Compound; Space group; Case; Method; Result
monoclinic PRhSb; P2₁/c; CB electrons; HSE06+SOC; "Seebeck coefficient S at T = 600 K and doping concentration 1e+18 cm⁻³ -651 μV/K; Seebeck coefficient S at T = 600 K and doping concentration 1e+19 cm⁻³ -480 μV/K; Seebeck coefficient S at T = 600 K and doping concentration 1e+20 cm⁻³ -291 μV/K; Seebeck coefficient S at T = 600 K and doping concentration 1e+21 cm⁻³ -139 μV/K"
SbAsO4; P21/m; holes; r2SCAN+SOC; "Seebeck coefficient S at T = 600 K and doping concentration 1e+18 cm⁻³ 739 μV/K; Seebeck coefficient S at T = 600 K and doping concentration 1e+19 cm⁻³ 541 μV/K; Seebeck coefficient S at T = 600 K and doping concentration 1e+20 cm⁻³ 344 μV/K; Seebeck coefficient S at T = 600 K and doping concentration 1e+21 cm⁻³ 159 μV/K"
Ag2Ga2SeS3; C2; at 300 K; r2SCAN; "median free path ℓ of the phonons that carry heat 7.8 nm; median velocity of the phonons responsible for heat conduction 1.6 km s⁻¹; median lifetime of heat-carrying phonons 5.5 ps"
orthorhombic Dy₂S₃; Pnma; -; r2SCAN; nearest-neighbour Dy–S distance 2.74 angstrom